Crystal  Space group  System  Theory  Result
ordered W$_{0.75}$Mo$_{0.25}$S$_2$  P$\bar{6}$m2, #187  -4.5% biaxial strain in the (0001) plane, other dimensions held  PBE+D3(BJ)  avg. NN distance r$_{NN}$ 2.378 angstrom; shortest Mo–neighbor distance in the first coordination shell 2.370 angstrom; d$_{max}$ from Mo to its first coordination shell 2.370 angstrom
AgHF$_2$  R$\bar{3}$m, #166  at 4 GPa  PET-MAD-S 1.6 (machine-learned potential)  mean atomic volume 11.4 Å³ per atom
Fe2GaSb  Pmn21  -  DFT (PBEsol)  heat of formation -0.01 eV atom⁻¹
WCrGe$_2$Si$_2$  Amm2, #38  +3% biaxial strain in the (001) plane, other dimensions held  r2SCAN+SOC  strain energy E$_s$ 33.19 meV per atom; mean biaxial stress (tension positive) 12.16 GPa